DFT results

| Compound | Case | Method | Remark | Result |
|---|---|---|---|---|
| F/a-HfO2 at 6.7 F atoms nm⁻² | surface Hf atom (bonded to 5 O and F, and to O of the adsorbate; 3.3 Å below the adsorbate-free surface's top heavy atom) beside intact adsorbed hexafluoroacetylacetone (enol), at a coverage of 0.84/nm² | PBEsol ΔSCF on r2SCAN+rVV10 geometries | its lab check passed, but had no case like this; one small patch, and a learned potential made the glass; the surface is metastable, as it has a lower form; its calibration, in a metal, may not carry over; a bond of the surface opens; less sure for a transition metal in a compound | core-level Hf 4f7/2 binding energy (from the vacuum level of the adsorbate-free surface, calibrated to one measured line) 22.04 eV |
| OH-terminated m-ZrO2(-111) (4.5 bridging OH nm⁻²) | Hf atom (bonded to 4 N, and to 2 O of the surface) of intact adsorbed Hf(NMe2)4, at a coverage of 0.75/nm² | r2SCAN ΔSCF on r2SCAN+rVV10 geometries | its lab check passed, but had no case like this; its calibration, in a metal, may not carry over; a bond of the surface opens; less sure for a transition metal in a compound | core-level Hf 4f7/2 binding energy (from the vacuum level of the adsorbate-free surface, calibrated to one measured line) 20.46 eV |
| InAs(110) (clean surface) | Hf atom (in Cl3Hf; bonded to 3 Cl, and to As of the surface) of the adsorbed product of the step HfCl4 → HfCl3* + Cl*, at a coverage of 0.64/nm² | r2SCAN ΔSCF on r2SCAN+rVV10 geometries | its lab check passed, but had no case like this; its calibration, in a metal, may not carry over; the product may have lower forms; less sure, as electrons probably drifted into a level that the hole pulls down; less sure for a transition metal in a compound | core-level Hf 4f7/2 binding energy (from the vacuum level of the adsorbate-free surface, calibrated to one measured line) 21.90 eV |
| hydroxylated wurtzite ZnO(0001), with 5.6 bridging OH per nm² | Hf atom (bonded to 3 N and C, and to 2 O of the surface) of intact adsorbed HfCp(NMe2)3, coverage 0.92 per nm² | r2SCAN ΔSCF on r2SCAN+rVV10 geometries | its lab check passed, but had no case like this; the slab has an unscreened polarization field; partly dissociated, with a bond stretched by over 18%; the slab's own field lowers the top's lines by roughly 0.2 eV against the substrate's; its calibration, in a metal, may not carry over; a bond of the surface opens; less sure for a transition metal in a compound | core-level Hf 4f7/2 binding energy (from the vacuum level of the adsorbate-free surface, calibrated to one measured line) 18.19 eV |
| Ru(0001) with 1 ML of H in fcc sites | Hf atom (in C16H41HfN4, which has no bond to the surface; bonded to 4 N) of reacted Hf(NEt2)4 (turned into C16H41HfN4 (with H from the slab, with no bond to the surface)), at a coverage of 0.63/nm² | RPBE ΔSCF on r2SCAN+rVV10 geometries | its lab check passed, but had no case like this; its calibration, in a metal, may not carry over; other products may be lower; a charge-transfer final state, so the main line may lie higher; less sure for a transition metal in a compound | core-level Hf 4f7/2 binding energy (from the Fermi level, calibrated to one measured line) 15.92 eV |
| amorphous Ta2O5 with 4.7 OH per nm² | Hf atom (in C6H16HfN2; bonded to 2 N, and to 3 O of the surface) of the adsorbed product of the step O-H* + O-Hf(NEtMe)3* → (O)2Hf(NEtMe)2* + HNEtMe (earlier: Hf(NEtMe)4 binds at O-H and loses NEtMe as HNEtMe), coverage 0.79 per nm² | HSE06 ΔSCF on r2SCAN+rVV10 geometries | its lab check passed, but had no case like this; one small patch, and a learned potential made the glass; the surface is metastable, as it has a lower form; its calibration, in a metal, may not carry over; the product may have lower forms; less sure for a transition metal in a compound | core-level Hf 4f7/2 binding energy (from the vacuum level of the adsorbate-free surface, calibrated to one measured line) 20.42 eV |